| compound | case | theory | remark | result |
|---|---|---|---|---|
| gas-phase protolysis Ru(C2H5)Cp(CO)2 + HI → RuCpI(CO)2 + C2H6 | - | PBE0-D3(BJ)//ωB97X-D3(BJ) | the same calculation in ωB97M-V missed its lab check on activation energies | 298 K activation enthalpy for the singlet channel measured from the separated-reactant asymptote 49.0 kJ mol⁻¹ |
| clean Ge(100) surface in the p(2×2) buckled-dimer reconstruction | etch step CCl4(g) → CCl3 (on 1 Ge) + Cl (on 1 Ge) (CCl4 breaking its C-Cl bond), surface area of 1.28 nm² per cell | RPBE//r2SCAN+rVV10 | not checked against measurements | activation energy from the adsorbed state 0.03 eV; TS energy relative to separated reactants 0.34 eV; energy barrier for the back reaction 2.04 eV; largest cumulative energy rise between any state and a later one on the reaction pathway 0.34 eV |
| Si-N bond scission by aqueous NH<sub>3</sub> in SiF<sub>3</sub>-NHSiH<sub>3</sub> (a model cluster for Si3N4) | 3 additional explicit water molecules, 1 M etchant, associative mechanism | LC-ωPBE-D3(BJ)/SMD//B3LYP-D4 | this method missed its lab check; the change with temperature is unreliable; ωB97M-V's Si-N barriers are far below those from measured etch rates | log₁₀(k<sub>TST</sub>/s⁻¹) per bond (80 °C, [etchant] = 1 M) 4.5 |
| OSG (SiCOH) with a Si-CH<sub>2</sub>-Si to Si-O-Si ratio of 1:3 (Si<sub>32</sub>C<sub>16</sub>O<sub>48</sub>H<sub>32</sub> cell) | reaction Si-C + H2 → Si-H + H-C of one molecule with one Si-C bond, single site chosen for a low-energy transition state: bond length 1.86 Å, Si under attack with 1 O and 3 C neighbors, departing C with 2 H and 2 Si neighbors and angles to the bond of 99°, 107° and 132° | r2SCAN on r2SCAN+rVV10 geometries | the same calculation in r2SCAN+rVV10 missed its lab check on reaction energies; the glass is a bond-switching model | reaction energy relative to the gas-phase molecule and the pristine glass (negative = exothermic) 0.46 eV |
| hydrogen–vacancy complex (one H in V_O) in amorphous InGaZnO<sub>4</sub> quenched at a rate of 3 K ps⁻¹ | averaged over sites | HSE06 (relaxed in HSE06) | a learned potential made the glass; not checked against measurements; in r2SCAN it would probably ionise first at some sites | E<sub>a</sub>,min of a single metal-to-metal H hop, q = +1 1.73 eV; ΔE‡ of the lowest-barrier hop from H on metal to hydroxyl, defect charge +1 1.35 eV |
| first transition state in the aqueous oxidation of the Si-H bond of Si(GeH3)3-H (a cluster model of SiGe) by H2O2 | 3 further explicit waters, etchant at 1 mol/L, multistep oxidation; at this point: Si-O forms and 2 H transfers | ωB97M-V/SMD//B3LYP-D4 | - | Wiberg bond index (WBI) for the Si-H bond to the departing group 0.90; central Si atomic charge (IAO) 0.40 e; partial charge on the leaving hydrogen from intrinsic atomic orbital analysis -0.15 e; Wiberg index of the developing Si···O bond 0.32 |
| Ni(dmap)2 adsorbed on Si-terminated NiSi2(111) | dmap: 1-dimethylamino-2-propoxide | RPBE//rev-vdW-DF2 | the same calculation in rev-vdW-DF2 missed its lab check | binding energy to the surface (negative if bound) 0.05 eV; energy of formation from Ni(s), CH<sub>4</sub>(g), H<sub>2</sub>O(g), NH<sub>3</sub>(g) and H<sub>2</sub>(g) 12.63 eV |
| amorphous Al2O3 with 7.2 OH per nm² | O atom (bonded to O and Al of the surface; accepting an H bond from O) of adsorbed atomic O, coverage 0.90 per nm² | r2SCAN ΔSCF on r2SCAN+rVV10 geometries | one small patch, and a learned potential made the glass; the surface is metastable, as it has a lower form; at best metastable, as a reacted form is lower; a bond of the surface opens; less sure, as electrons probably drifted into a level that the hole pulls down | O 1s binding energy (referenced to the vacuum level of the adsorbate-free surface, calibrated to one measured line) 537.49 eV; ΔBE(O 1s) vs. the substrate peak 1.46 eV; screening component of the substrate-referenced oxygen 1s binding-energy shift -0.28 eV |